Crystal  Symmetry  System  Method  Theoretical energy band gap [eV]  experimental value
Ti2Te(101) surface  I4/mmm  film thickness 13.0 Å  HSE  0.00  -
InCo2Ta  Fm-3m  -  PBEsol+SOC  0.00  -
AgSbSe3  C2/m  -  HSE12s  0.00  -
zinc-blende MgSe  F-43m  -  HSE  3.63  band gap 4.05 eV (zinc blende, 300 K)